DFT results

r²SCAN+U run on Rb2VF4 (space group I4/mmm) finished: electron density of states mass = 0.52 m_e, effective density of conduction states at 300 K = 9.4e+18 per cm³, distance to the next conduction band of its spin = 1.22 eV, hole density of states mass = 47 m_e, effective density of valence states at 300 K = 8.1e+21 per cm³, distance to the next valence band of its spin = 0.00 eV